DFT results

| crystal | case | functional | total intrinsic atomic orbital charge on the outer waters [e] |
|---|---|---|---|
| aqueous-phase [Co(HO2)3(H2O)3]− | octahedral, quartet, ligand bound by 3 O, protonated at O ×3; ligand, in any protonation state: peroxide | ωB97M-V/SMD//B3LYP-D4 with 12 explicit outer waters | -0.34 |
| aqueous [Fe(C2H7NO)(H2O)5]³⁺ | octahedral, sextet, ligand bound by 1 alcohol O, protonated at amine N; ligand, in any protonation state: ethanolamine | ωB97M-V/SMD//B3LYP-D4 with 12 explicit outer waters | 0.76 |
| [ZrF3(H2O)5]⁺(aq) | square antiprismatic, singlet | ωB97M-V/SMD//B3LYP-D4 with 12 explicit outer waters | 0.53 |
| Cu(P2O7)(H2O)3²⁻ (aq) | square pyramidal, doublet, ligand bound by 2 phosphoryl O; ligand, in any protonation state: pyrophosphate | ωB97M-V/SMD//B3LYP-D4 with 12 explicit outer waters | -0.53 |
| aqueous-phase [VOCl2(OH)(H2O)]− | trigonal bipyramidal, doublet | ωB97M-V/SMD//B3LYP-D4 with 12 explicit outer waters | -0.08 |
| MoO3(C6H5O)(OH)²⁻ (aq) | trigonal bipyramidal, singlet, ligand bound by 1 phenolic O; ligand, in any protonation state: phenolate | ωB97M-V/SMD//B3LYP-D4 with 12 explicit outer waters | -0.51 |
| aqueous [Ga(C3H4N2)(OH)(H2O)4]²⁺ ion | octahedral, singlet, ligand bound by 1 ring N, protonated at ring N; ligand, in any protonation state: pyrazole | ωB97M-V/SMD//B3LYP-D4 with 12 explicit outer waters | 0.51 |
| aqueous-phase [TeOF5]− | six-coordinate octahedral, total spin 0 | ωB97M-V/SMD//B3LYP-D4 with 12 explicit outer waters | -0.17 |
| [VCl2(OH)(H2O)3]⁺(aq) | six-coordinate octahedral, total spin 1/2 | ωB97M-V/SMD//B3LYP-D4 with 12 explicit outer waters | 0.61 |
| [MnCl3(H2O)3] in water | octahedral, S = 2 | ωB97M-V/SMD//B3LYP-D4 with 12 explicit outer waters | 0.31 |
| [Fe(C6H4O2)(H2O)4] in water | octahedral, quintet, ligand bound by 2 phenolic O; ligand, in any protonation state: catecholate | ωB97M-V/SMD//B3LYP-D4 with 12 explicit outer waters | 0.04 |
| aqueous [Co(HO2)(OH)(H2O)4] | octahedral, quartet, ligand bound by 1 O, protonated at O; ligand, in any protonation state: peroxide | ωB97M-V/SMD//B3LYP-D4 with 12 explicit outer waters | -0.15 |